Simulation summary

r2SCAN gives Nb5MoC3P3 [P3m1, #156] a density of 7.106 g/cm³, a mean distance to the nearest neighbour of 2.302 Å, a lattice constant a of 3.173 Å, a lattice constant c of 18.47 Å and a mean distance from the P site to its 6 nearest neighbours of 2.579 Å. PBE gives CoPdPt [P3m1, #156] a density of 14.05 g/cm³, a mean distance to the nearest neighbour of 2.621 Å, a lattice constant a of 2.730 Å, a lattice constant c of 6.600 Å and a mean distance from the Pt site to its 12 nearest neighbours of 2.741 Å. PBE gives Sn2PbSi [P3m1, #156] a density of 5.883 g/cm³, a mean distance to the nearest neighbour of 2.714 Å, a lattice constant a of 4.509 Å, a lattice constant c of 7.579 Å and a mean distance from the Pb site to its 4 nearest neighbours of 2.890 Å. PBEsol gives RuMo [P-6m2] a density of 11.46 g/cm³, a mean distance to the nearest neighbour of 2.709 Å, a lattice constant a of 2.738 Å, a lattice constant c of 4.399 Å and a mean distance from the Mo site to its 12 nearest neighbours of 2.723 Å. r2SCAN predicts that GaIn3PSb2As [Pm, #6] has a density of 5.398 g/cm³, a mean distance to the nearest neighbour of 2.568 Å, a lattice constant a of 7.136 Å, a lattice constant b of 4.357 Å, a lattice constant c of 7.554 Å and a β of the conventional cell of 90.19 °. PBEsol predicts that V4CN3 [Pmmm, #47] has a density of 6.280 g/cm³, a mean distance to the nearest neighbour of 2.029 Å, a lattice constant a of 2.888 Å, a lattice constant b of 4.078 Å, a lattice constant c of 5.789 Å and a mean distance from the V site to its 6 nearest neighbours of 2.043 Å. PBEsol gives TaWNi6 [P-6m2] a density of 12.69 g/cm³, a mean distance to the nearest neighbour of 2.500 Å, a lattice constant a of 5.046 Å, a lattice constant c of 4.254 Å and a mean distance from the Ni site to its 12 nearest neighbours of 2.549 Å. PBE predicts that ordered PtGe0.5Si0.5 [P21/m, #11] has a density of 12.66 g/cm³, a mean distance to the nearest neighbour of 2.457 Å, a lattice constant a of 5.728 Å, a lattice constant b of 3.682 Å, a lattice constant c of 6.108 Å and a β of the conventional cell of 90.35 °.